Calculated properties

Within HSE, an Ag atom occupying a Hf lattice site (Ag$_{\mathrm{Hf}}$) in hafnium zirconate (space group Pc) (polar orthorhombic, layer-by-layer Hf/Zr ordering on (001), defect charge -2, total spin 1/2, defect point group ≈ C1) is found to have a net spin on all the Ag atoms of 0.53 electrons, a net spin on all the Hf atoms of 0.01 electrons, a net spin on all the O atoms of 0.46 electrons and a net spin on all the Zr atoms of 0.00 electrons.